Calculated properties

At the r²SCAN level, Rb6Be8O11 (space group P-1) shows a mean Bader charge (Rb) of 0.84 e, a mean Bader charge (Be) of 1.74 e and a mean Bader charge (O) of -1.72 e.
According to r²SCAN, HfCrB2 (space group Amm2) has a mean Bader charge (Hf) of 1.54 e, a mean Bader charge (Cr) of 0.52 e and a mean Bader charge (B) of -1.03 e.
At the r²SCAN+U level, LuFeO3 orthoferrite shows a mean Bader charge (Lu) of 2.21 e, a mean Bader charge (Fe) of 1.89 e and a mean Bader charge (O) of -1.37 e.
According to r²SCAN, Y3NiSi3 (space group Imm2) has a mean Bader charge (Y) of 1.60 e, a mean Bader charge (Ni) of -1.09 e and a mean Bader charge (Si) of -1.24 e.
At the r²SCAN level, Pd5PtSn2 (space group Pbam) shows a mean Bader charge (Pd) of -0.25 e, a mean Bader charge (Pt) of -0.61 e and a mean Bader charge (Sn) of 0.94 e.
At the r²SCAN+rVV10 level, LaAcS3 (space group Pnma) shows a mean Bader charge (La) of 1.92 e, a mean Bader charge (Ac) of 2.06 e and a mean Bader charge (S) of -1.33 e.
At the r²SCAN level, ordered BaMg2.5Zn1.5 (space group Ibam) shows a mean Bader charge (Ba) of 1.14 e, a mean Bader charge (Mg) of 0.75 e and a mean Bader charge (Zn) of -2.01 e.
According to r²SCAN+rVV10, FrRaNbS4 (space group P21/m) has a mean Bader charge (Fr) of 0.85 e, a mean Bader charge (Ra) of 1.54 e, a mean Bader charge (Nb) of 1.89 e and a mean Bader charge (S) of -1.07 e.
At the r²SCAN level, Ca2Rh5Ga4 (space group Fmmm) shows a mean Bader charge (Ca) of 1.45 e, a mean Bader charge (Rh) of -0.82 e and a mean Bader charge (Ga) of 0.30 e.
At the r²SCAN+rVV10 level, Sr3InO (space group C2/c) shows a mean Bader charge (Sr) of 1.29 e, a mean Bader charge (In) of -2.30 e and a mean Bader charge (O) of -1.55 e.
At the r²SCAN+U level, BaVO3 (space group C2221) shows a mean Bader charge (Ba) of 1.60 e, a mean Bader charge (V) of 2.16 e and a mean Bader charge (O) of -1.25 e.
At the r²SCAN+rVV10 level, Cs2Li4BiAs (space group Pmm2) shows a mean Bader charge (Cs) of 0.66 e, a mean Bader charge (Li) of 0.85 e, a mean Bader charge (Bi) of -2.33 e and a mean Bader charge (As) of -2.40 e.
At the r²SCAN+rVV10 level, C4H7I2NS2 (space group Cc) shows a mean Bader charge (C) of 0.19 e, a mean Bader charge (H) of 0.07 e, a mean Bader charge (N) of -1.27 e, a mean Bader charge (S) of 0.14 e and a mean Bader charge (I) of -0.14 e.
At the r²SCAN level, ZrIrPdSn (space group F-43m) shows a mean Bader charge (Zr) of 1.75 e, a mean Bader charge (Ir) of -1.53 e, a mean Bader charge (Pd) of -0.68 e and a mean Bader charge (Sn) of 0.46 e.
At the r²SCAN level, Ba2CdReO6 (space group Fm-3m) shows a mean Bader charge (Ba) of 1.61 e, a mean Bader charge (Cd) of 1.36 e, a mean Bader charge (Re) of 2.83 e and a mean Bader charge (O) of -1.24 e.
At the r²SCAN level, Ti3FeRu4 (space group P4/mmm) shows a mean Bader charge (Ti) of 1.45 e, a mean Bader charge (Fe) of 0.52 e and a mean Bader charge (Ru) of -1.22 e.
According to r²SCAN+rVV10, Zr3I2Br4 (space group P3m1) has a mean Bader charge (Zr) of 1.34 e, a mean Bader charge (I) of -0.61 e and a mean Bader charge (Br) of -0.70 e.
According to r²SCAN, Ca3Ga3SbSi2O14 (space group P321) has a mean Bader charge (Ca) of 1.67 e, a mean Bader charge (Ga) of 1.98 e, a mean Bader charge (Sb) of 3.09 e, a mean Bader charge (Si) of 3.30 e and a mean Bader charge (O) of -1.47 e.
According to r²SCAN, CeZnGa (space group P63/mmc) has a mean Bader charge (Ce) of 1.36 e, a mean Bader charge (Zn) of -0.45 e and a mean Bader charge (Ga) of -0.92 e.
According to r²SCAN, YSc2InO (space group P4/mmm) has a mean Bader charge (Y) of 1.39 e, a mean Bader charge (Sc) of 1.30 e, a mean Bader charge (In) of -2.37 e and a mean Bader charge (O) of -1.62 e.
According to r²SCAN, NaCdIn2(PO4)3 (space group C2/c) has a mean Bader charge (Na) of 0.90 e, a mean Bader charge (Cd) of 1.44 e, a mean Bader charge (In) of 2.11 e, a mean Bader charge (P) of 3.88 e and a mean Bader charge (O) of -1.52 e.
According to r²SCAN, OsB2 (space group P63/mmc) has a mean Bader charge (Os) of 0.13 e and a mean Bader charge (B) of -0.06 e.
According to r²SCAN, ScCrC2 (space group P63/mmc) has a mean Bader charge (Sc) of 1.67 e, a mean Bader charge (Cr) of 1.08 e and a mean Bader charge (C) of -1.38 e.
At the r²SCAN level, PaTcH5 (space group Immm) shows a mean Bader charge (Pa) of 2.08 e, a mean Bader charge (Tc) of 0.20 e and a mean Bader charge (H) of -0.46 e.
At the r²SCAN level, Ti4TaMo (space group C2/m) shows a mean Bader charge (Ti) of 0.78 e, a mean Bader charge (Ta) of -1.16 e and a mean Bader charge (Mo) of -1.97 e.
At the r²SCAN level, LaMg8Al4 (space group I4/mmm) shows a mean Bader charge (La) of 1.09 e and a mean Bader charge (Al) of -2.52 e.
According to r²SCAN+U, Li3MgNi3O8 (space group P1) has a mean Bader charge (Li) of 0.91 e, a mean Bader charge (Mg) of 1.73 e, a mean Bader charge (Ni) of 1.50 e and a mean Bader charge (O) of -1.12 e.
According to r²SCAN, KGd2CuS4 (space group Cmcm) has a mean Bader charge (K) of 0.83 e, a mean Bader charge (Gd) of 1.91 e, a mean Bader charge (Cu) of 0.45 e and a mean Bader charge (S) of -1.28 e.
At the r²SCAN+U level, inverse spinel nickel gallium oxide (space group Imma) shows a mean Bader charge (Ni) of 1.33 e, a mean Bader charge (Ga) of 1.99 e and a mean Bader charge (O) of -1.33 e.
According to r²SCAN, Sc2(TeO3)3 (scandium(III) tellurite) (space group P63/m) has a mean Bader charge (Sc) of 2.16 e, a mean Bader charge (Te) of 2.35 e and a mean Bader charge (O) of -1.26 e.
At the r²SCAN+U+rVV10 level, Cs2TlCrBr6 (space group Fm-3m) shows a mean Bader charge (Cs) of 0.87 e, a mean Bader charge (Tl) of 0.71 e, a mean Bader charge (Cr) of 1.48 e and a mean Bader charge (Br) of -0.66 e.
According to r²SCAN, ScZrFeCo (space group F-43m) has a mean Bader charge (Sc) of 1.43 e, a mean Bader charge (Zr) of 1.22 e, a mean Bader charge (Fe) of -1.30 e and a mean Bader charge (Co) of -1.35 e.